r2SCAN+rVV10 predicts that Mg3NTe2 [P4/nmm] has a mass density of 4.38 g/cm³, an energy relative to competing phases of 71 meV/atom and an atomization energy per atom of 3.43 eV per atom. r2SCAN+rVV10 gives NbNF2 [Pbca] a calculated minimum vertical gap between the valence and conduction bands of 2.65 eV. DFT-r2SCAN gives Ag3VO4 [P-421c] a mass density of 6.42 g/cm³, an energy relative to competing phases of 58 meV/atom and an atomization energy per atom of 4.29 eV per atom. DFT-r2SCAN predicts that the (201) face of CsAgI2 [C2/c] has an ionization potential of 5.51 eV. DFT-r2SCAN gives La5In3 [P63/mcm] (remark: the magnetic order is undecided) a highest magnetic moment on any atom of 0.21 μB, a μ_0M_s of 0.11 T, a magnitude of the spin polarization at the Fermi level of 13 % and an energy by which FM order is favored over the best competing order of 3 meV per magnetic atom. DFT-r2SCAN gives Hf3MoN6 [R3] a ΔHf of -1.38 eV per atom. DFT-r2SCAN gives MgHfTa2N4 [Pmma] a rigidity modulus of 216 GPa and a Young's modulus of elasticity of 519 GPa. DFT-r2SCAN predicts that Cs3Bi2Cu3S6 [P2/c] has a mean atomic volume of 29.0 Å³/atom.